DFT results

r2SCAN run on V5Rh4Ir [P4/mmm] finished: largest spin moment within a sphere = 0.80 μB
r2SCAN run on Y3FeSe [P21/m] finished: largest spin moment within a sphere = 2.53 μB
r2SCAN run on La2IrO6 [P21/c] finished: largest spin moment within a sphere = 1.11 μB, mean spin splitting in the top 1 eV of filled states = 0.018 eV, mean spin splitting in the bottom 1 eV of empty states = 0.011 eV, best other order less best altermagnet = 5.9 meV per magnetic atom
r²SCAN+rVV10 run on K3Ac3NpS8 [R-3m] finished: largest spin moment within a sphere = 2.96 μB
r2SCAN run on Y2Fe3Ge4 [Cmce] finished: largest spin moment within a sphere = 2.64 μB, best other order less best altermagnet = -11 meV per magnetic atom
r2SCAN run on CsAgAlF6 [Pnma] finished: largest spin moment within a sphere = 0.53 μB, best other order less best altermagnet = -0.2 meV per magnetic atom
r²SCAN+U run on Na3U4O12 [R-3] finished: largest spin moment within a sphere = 0.92 μB
r²SCAN+rVV10 run on Cs2PaI6 [Fm-3m] finished: largest spin moment within a sphere = 1.03 μB